Within r2SCAN+rVV10, the reaction SiH4 → SiH3* + H* (dissociative adsorption) on bare HfO₂(-111) in the monoclinic phase (1.31 nm² cell) (remark: this method missed its lab check on barriers; a higher saddle may lie on the way) is found to have an activation energy E_a measured from the adsorbed state of 0.20 eV, a saddle-point energy relative to the reactant asymptote of -0.61 eV, a reverse activation barrier E_a,r of 0.20 eV and an overall energy barrier (largest rise from any state to a subsequent one) of 0.20 eV. Within r2SCAN molecular dynamics, the recoil ejection of SiF2(NH2)(NH3) from the surface of NH₂/NH-terminated a-Si₃N₄, reconstructed, then dosed with HF at 6.9 nm⁻² (kick along the outward normal to the group fragment of 1 Si, 2 F, 2 N and 5 H as a whole, which has 1 Si-N bond to the surface and whose Si lies 1.24 Å below the highest atom, 1.16 nm² cell at 0 K, one trajectory after a recoil of 7.98 eV, the departing fragment being the kicked atoms with any ligands that hung on them, less any that have broken away) (remark: may be off, as the trajectory didn't conserve energy well; a learned potential made the glass) is found to have a spin moment integrated in the departing fragment's atomic spheres at 379.7 fs of 0.00 μ_B. A Ga atom (bonded to 5 O; 3.63 Å from the defect) at an O vacancy with one H 3.5 Å away (charge -1; as H on metal; the missing O was bonded to 1 In and 3 Zn; the metals nearest to the vacant site are In at 1.6 Å, In at 1.8 Å, Zn at 2.0 Å, Zn at 3.6 Å and In at 3.9 Å) in a-InGaZnO₄ obtained at a quenching rate of 270 K ps⁻¹ was studied in DFT-r2SCAN (remark: such values missed their lab check; a learned potential made the glass; metals trap two of the electrons, and in HSE06 such forms are almost never as stable as charge +1; includes a lasting rearrangement of the glass), where its ⁷¹Ga quadrupole coupling constant (C_Q) equals 16.2 MHz and its asymmetry parameter η of the electric field gradient tensor equals 0.85. the reaction WOF4(g) + 3/2 N2H4(g) → W(s) + 3/2 N2(g) + H2O(g) + 4 HF(g) was studied in CCSD(T) with measured sublimation enthalpies, where its enthalpy of reaction at 298 K equals -0.02 eV. Within harmonic transition-state theory on r2SCAN+rVV10//rev-vdW-DF2, the reaction CHCCHCC* → CHCCCC* + H* on Al/Ru-terminated RuAl(110) (remark: the same calculation in rev-vdW-DF2 missed its lab check on barriers; the slab's lower magnetic state isn't used) is found to have a log₁₀ of the forward rate constant k_f (s⁻¹) at 200 °C of -0.8, a log₁₀ of the forward rate constant k_f (s⁻¹) at 300 °C of 1.7, a log₁₀ of the forward rate constant k_f (s⁻¹) at 400 °C of 3.5 and a log10 k_b (s⁻¹ per site, unit coverages) at 300 °C of 5.5. Within rev-vdW-DF2, the decomposition of adsorbed cyclo[CH(SiI₂)CHCHCHCH] into the adsorbates cyclo[CH(SiI)CHCHCHCH] and I on ScSi(010) terminated by Sc and Si (unit cell with c < a < b) (remark: not checked against measurements) is found to have a ΔE of reaction with adsorbates at infinite separation of -0.60 eV. Within DFT-HSE06, a Si vacancy near the interface of ZrO₂/SiO₂ on (001)-oriented Si (7.2 Å into the Si from interface 1, the upper (001) face of Si against SiO2, at a site bonded to 4 Si) (remark: one site in one model) is found to have a M_tot (spin) for charge state 0 of 0.00 μ_B and a shortest Si···Si separation across the vacancy, charge state 0 of 2.98 Å. A Si atom (bonded to 3 O at 1.59 to 1.60 Å and 1 S at 2.33 Å; 2.6 Å from the defect's centre; 1.4 Å into the amorphous SiO2 from the interface) at an O vacancy (charge +2; 1.8 Å into the amorphous SiO2 from the interface) in a stack of a-SiO₂ on monolayer MoS₂ was studied in HSE06 ΔSCF on HSE06+D3(BJ) geometries (remark: atoms' shifts narrowly missed their lab check; one small model of the interface; includes a wider rearrangement of the stack; the frozen core made Si's shifts 12% too large in test molecules), where its Si 2p core-level shift with respect to the mean binding energy in the interior of a-SiO₂ without the defect equals 0.61 eV.